Computed values

We ran rVV10 on BiNO2F6 in Cmmm (at 6 GPa) (remark: doubtful: it relaxed to a cell whose proportions differ from the given one's by over 8%; without LO-TO splitting) and found that its highest zone-center phonon frequency is 2319 cm⁻¹. When MoNbCN in R3m (at 2.5 GPa) is calculated with DFT (r2SCAN) (remark: without LO-TO splitting), the highest zone-center phonon frequency is 705 cm⁻¹. When Pb2Sn2SSe3 in Pmm2 (-1.5% uniaxial strain along [010]) is calculated with BEEF-vdW (remark: without LO-TO splitting), the highest zone-center phonon frequency is 183 cm⁻¹. When Mo2NbSe2Te4 in P3m1 (-1.5% equibiaxial strain in (0001)) is calculated with r²SCAN+rVV10 (remark: without LO-TO splitting), the highest zone-center phonon frequency is 301 cm⁻¹. We ran DFT (r2SCAN) on SnGeSi6 in Pm (applied [100]–[001] shear of +1.5%) (remark: without LO-TO splitting) and found that its highest zone-center phonon frequency is 499 cm⁻¹. When Sc6PtAuIn4 in I4/mmm is calculated with PET-MAD-S 1.6 (machine-learned potential) (remark: without LO-TO splitting), the highest zone-center phonon frequency is 232 cm⁻¹. We ran DFT-PBEsol on half-Heusler FeTaSb (+1.6% equibiaxial strain in (111)) (remark: without LO-TO splitting) and found that its highest zone-center phonon frequency is 280 cm⁻¹. We ran DFT (r2SCAN) on cooperite (PtS) (-0.5% [100] uniaxial strain) (remark: without LO-TO splitting) and found that its highest zone-center phonon frequency is 474 cm⁻¹.